First-principles data

At the HSE06+D3 level, PF5 in P63/mmc (at 0.5 GPa) shows a lowest zone-center optical phonon frequency (negative if imaginary) of 40.62 1/cm.

According to vdW-DF-C09, N4S5 in P21 (remark: doubtful) has a reciprocal of the direction-averaged inverse hole effective mass of 2.158 m_e.